Calculated properties

orthorhombic C₂I (Pmma) | DFT-r2SCAN | density: 4.08 g/cm³ | energy above competing phases: 50 meV/atom | cohesive energy: 5.45 eV/atom | states at Fermi level: 0.18 per eV per atom